First-principles data

Within LAK on r2SCAN geometries, an In atom (bonded to 4 O; to 6 O without the defect; 3.20 Å from the defect) at an O vacancy holding two H (charge +2; as one H on metal and a hydroxyl; the missing O was bonded to 4 In; nearest metals In at 2.1 Å, In at 2.2 Å, In at 2.3 Å, In at 2.7 Å and In at 3.6 Å) in amorphous In-Ga-Zn-O (In:Ga:Zn = 4:1:1) (remark: such values missed their lab check, which had only other elements; a learned potential made the glass; includes a lasting rearrangement of the glass) is found to have a C_Q (e²qQ/h) of ¹¹⁵In of -322 MHz.

An In atom (bonded to 6 O; 2.58 Å from the defect) at interstitial H (charge +1; as a hydroxyl; nearest metals Zn at 2.5 Å, Zn at 2.5 Å, In at 2.6 Å, Zn at 2.7 Å and In at 2.7 Å) in amorphous In-Ga-Zn oxide (In:Ga:Zn = 1:1:4) was studied in LAK on r2SCAN geometries (remark: such values missed their lab check, which had only other elements; a learned potential made the glass; includes a lasting rearrangement of the glass), where its C_Q (e²qQ/h) of ¹¹⁵In equals 242 MHz.

Within LAK on r2SCAN geometries, an In atom (bonded to 6 O; 3.62 Å from the defect) at interstitial H (charge +1; as a hydroxyl; nearest metals In at 2.6 Å, In at 2.8 Å, In at 2.8 Å, In at 3.0 Å and Ga at 3.1 Å) in amorphous In-Ga-Zn-O (In:Ga:Zn = 2:1:1) (remark: such values missed their lab check, which had only other elements; a learned potential made the glass) is found to have a C_Q (e²qQ/h) of ¹¹⁵In of 87 MHz.

Within HSE06 on r2SCAN geometries, an In atom (bonded to 3 O and 1 H; to 4 O without the defect; 1.87 Å from the defect) at an O vacancy holding one H (charge +1; as H on metal; the missing O was bonded to 2 In and 1 Ga; nearest metals Ga at 1.9 Å, In at 2.4 Å, In at 2.9 Å, Zn at 3.3 Å and Zn at 4.0 Å) in amorphous InGaZnO4 of low density (4.75 g/cm³) (remark: such values missed their lab check, which had only other elements; a learned potential made the glass) is found to have a C_Q (e²qQ/h) of ¹¹⁵In of 345 MHz.

An In atom (bonded to 5 O at 2.09 to 2.19 Å) in amorphous In-Ga-Zn-O (In:Ga:Zn = 3:1:2) (defect-free, melt-quenched sample 3) was studied in LAK on r2SCAN geometries (remark: such values missed their lab check, which had only other elements; a learned potential made the glass; the sign means little, as η is near 1), where its C_Q (e²qQ/h) of ¹¹⁵In equals 218 MHz.

Within HSE06 on r2SCAN geometries, an In atom (bonded to 6 O at 2.16 to 2.30 Å) in In2O3 with an amorphous structure (defect-free, melt-quenched sample 1) (remark: such values missed their lab check, which had only other elements; a learned potential made the glass) is found to have a C_Q (e²qQ/h) of ¹¹⁵In of -133 MHz.

Within r2SCAN meta-GGA, an In atom (bonded to 6 O at 2.15 to 2.23 Å) in amorphous In-Zn oxide (In:Zn = 1:1) (defect-free, quenched sample 3) (remark: such values missed their lab check, which had only other elements; a learned potential made the glass) is found to have a C_Q (e²qQ/h) of ¹¹⁵In of -109 MHz and a quadrupole asymmetry parameter η of 0.85.

Within r2SCAN meta-GGA, an In atom (bonded to 6 O; to 5 O without the defect; 2.60 Å from the defect) at an O vacancy (charge +2; the missing O was bonded to 3 In and 1 Ga; nearest metals In at 2.3 Å, In at 2.3 Å, Ga at 2.5 Å, In at 2.6 Å and In at 3.4 Å) in amorphous In-Ga-Zn-O (In:Ga:Zn = 5:1:3) (remark: such values missed their lab check, which had only other elements; a learned potential made the glass) is found to have a C_Q (e²qQ/h) of ¹¹⁵In of -238 MHz and a quadrupole asymmetry parameter η of 0.77.

Within r2SCAN with semicore states, an In atom (bonded to 6 O at 2.07 to 2.48 Å) in amorphous In-Ga-Zn-O (In:Ga:Zn = 2:2:1) (defect-free, melt-quenched sample 3) (remark: such values missed their lab check, which had only other elements; a learned potential made the glass) is found to have a C_Q (e²qQ/h) of ¹¹⁵In of -288 MHz.

An In atom (bonded to 5 O; 3.66 Å from the defect) at interstitial H (charge -1; as a hydroxyl; nearest metals Ga at 2.4 Å, Ga at 2.5 Å, In at 2.7 Å, In at 2.7 Å and Ga at 2.7 Å) in amorphous In-Ga oxide (In:Ga = 1:1) was studied in r2SCAN meta-GGA (remark: such values missed their lab check, which had only other elements; a learned potential made the glass; metals trap two of the electrons, and in HSE06 such forms are almost never as stable as charge +1; includes a lasting rearrangement of the glass), where its C_Q (e²qQ/h) of ¹¹⁵In equals -76 MHz and its quadrupole asymmetry parameter η equals 0.84.

Within HSE06 on r2SCAN geometries, an In atom (bonded to 6 O; 3.83 Å from the defect) at interstitial H (charge -1; as H on metal; nearest metals In at 1.9 Å, In at 2.0 Å, Zn at 3.1 Å, Zn at 3.3 Å and Zn at 3.5 Å) in amorphous In-Ga-Zn oxide (In:Ga:Zn = 2:1:2) (remark: such values missed their lab check, which had only other elements; a learned potential made the glass; usually not the lowest form at this charge; includes a lasting rearrangement of the glass) is found to have a C_Q (e²qQ/h) of ¹¹⁵In of 326 MHz.

An In atom (bonded to 6 O at 2.04 to 2.62 Å) in amorphous In-Ga-Zn-O (In:Ga:Zn = 1:3:2) (defect-free, melt-quenched sample 5) was studied in r2SCAN with semicore states (remark: such values missed their lab check, which had only other elements; a learned potential made the glass), where its C_Q (e²qQ/h) of ¹¹⁵In equals -243 MHz.

Within r2SCAN meta-GGA, an In atom (bonded to 5 O; 2.71 Å from the defect) at interstitial H (charge +1; as a hydroxyl; nearest metals Ga at 2.4 Å, Zn at 2.5 Å, In at 2.5 Å, Zn at 2.7 Å and In at 2.7 Å) in amorphous In-Ga-Zn-O (In:Ga:Zn = 4:2:3) (remark: such values missed their lab check, which had only other elements; a learned potential made the glass; the sign means little, as η is near 1) is found to have a C_Q (e²qQ/h) of ¹¹⁵In of 196 MHz and a quadrupole asymmetry parameter η of 0.99.

Within r2SCAN with semicore states, an In atom (bonded to 5 O at 2.05 to 2.32 Å) in In-Ga-O in the amorphous phase (In:Ga at. ratio 1:5) (defect-free, melt-quenched sample 1) (remark: such values missed their lab check, which had only other elements; a learned potential made the glass) is found to have a C_Q (e²qQ/h) of ¹¹⁵In of -307 MHz.

Within r2SCAN meta-GGA, an In atom (bonded to 6 O; 3.91 Å from the defect) at interstitial H (charge +1; as a hydroxyl; nearest metals In at 2.5 Å, In at 2.7 Å, Ga at 2.7 Å, In at 2.8 Å and In at 2.9 Å) in amorphous In-Ga-Zn-O (In:Ga:Zn = 10:1:1) (remark: such values missed their lab check, which had only other elements; a learned potential made the glass; includes a lasting rearrangement of the glass) is found to have a C_Q (e²qQ/h) of ¹¹⁵In of 141 MHz and a quadrupole asymmetry parameter η of 0.83.

Within LAK on r2SCAN geometries, an In atom (bonded to 5 O at 2.08 to 2.26 Å) in In-Zn-O in the amorphous phase (In:Zn at. ratio 5:1) (defect-free, melt-quenched sample 1) (remark: such values missed their lab check, which had only other elements; a learned potential made the glass) is found to have a C_Q (e²qQ/h) of ¹¹⁵In of 292 MHz.

Within LAK on r2SCAN geometries, an In atom (bonded to 6 O; to 5 O without the defect; 2.73 Å from the defect) at interstitial H (charge -1; as a hydroxyl; nearest metals In at 2.7 Å, In at 2.7 Å, In at 3.0 Å, In at 3.3 Å and In at 3.5 Å) in amorphous In-Ga-Zn-O (In:Ga:Zn = 3:1:1) (remark: such values missed their lab check, which had only other elements; a learned potential made the glass; it may ionize in a larger cell; metals trap two of the electrons, and in HSE06 such forms are almost never as stable as charge +1; the sign means little, as η is near 1) is found to have a C_Q (e²qQ/h) of ¹¹⁵In of 236 MHz.

Within r2SCAN meta-GGA, an In atom (bonded to 6 O; 2.59 Å from the defect) at interstitial H (charge -1; as a hydroxyl; nearest metals Zn at 2.5 Å, Zn at 2.6 Å, In at 2.6 Å, In at 2.6 Å and In at 2.8 Å) in amorphous In-Zn oxide (In:Zn = 2:1) (remark: such values missed their lab check, which had only other elements; a learned potential made the glass; it may ionize in a larger cell; metals trap two of the electrons, and in HSE06 such forms are almost never as stable as charge +1; includes a lasting rearrangement of the glass) is found to have a C_Q (e²qQ/h) of ¹¹⁵In of -317 MHz and a quadrupole asymmetry parameter η of 0.61.

An In atom (with a share of the trapped electrons; neighbours O at 2.17, 2.19, 2.28, 2.28 and 2.41 Å; nearest metal Zn at 2.83 Å; 2.04 Å from the defect) at an O vacancy (charge 0; the missing O was bonded to 2 In and 3 Zn; nearest metals Zn at 2.0 Å, In at 2.0 Å, Zn at 2.1 Å, In at 2.2 Å and Zn at 2.5 Å) in In-Zn-O in the amorphous phase (In:Zn at. ratio 1:2) was studied in HSE06 on r2SCAN geometries (remark: such values missed their lab check, which had only other elements; a learned potential made the glass; it may ionize in a larger cell), where its C_Q (e²qQ/h) of ¹¹⁵In equals -213 MHz and its quadrupole asymmetry parameter η equals 0.79.

An In atom (bonded to 5 O; 3.94 Å from the defect) at interstitial H (charge -1; as H on metal; nearest metals Zn at 1.7 Å, In at 2.0 Å, In at 2.8 Å, In at 3.0 Å and Zn at 3.1 Å) in amorphous In-Ga-Zn-O (In:Ga:Zn = 5:1:6) was studied in r2SCAN meta-GGA (remark: such values missed their lab check, which had only other elements; a learned potential made the glass; usually not the lowest form at this charge), where its C_Q (e²qQ/h) of ¹¹⁵In equals -150 MHz and its quadrupole asymmetry parameter η equals 0.83.

Within LAK on r2SCAN geometries, an In atom (bonded to 6 O at 2.13 to 2.40 Å) in amorphous In-Ga-Zn-O (In:Ga:Zn = 1:1:2) (defect-free, melt-quenched sample 2) (remark: such values missed their lab check, which had only other elements; a learned potential made the glass; the sign means little, as η is near 1) is found to have a C_Q (e²qQ/h) of ¹¹⁵In of 189 MHz.

An In atom (bonded to 5 O at 2.06 to 2.24 Å) in In-Ga-O in the amorphous phase (In:Ga at. ratio 3:1) (defect-free, melt-quenched sample 2) was studied in r2SCAN with semicore states (remark: such values missed their lab check, which had only other elements; a learned potential made the glass), where its C_Q (e²qQ/h) of ¹¹⁵In equals -159 MHz.

An In atom (bonded to 5 O at 2.05 to 2.19 Å) in amorphous In-Ga-Zn oxide (In:Ga:Zn = 1:3:6) (defect-free, quenched sample 1) was studied in HSE06 on r2SCAN geometries (remark: such values missed their lab check, which had only other elements; a learned potential made the glass), where its C_Q (e²qQ/h) of ¹¹⁵In equals -208 MHz.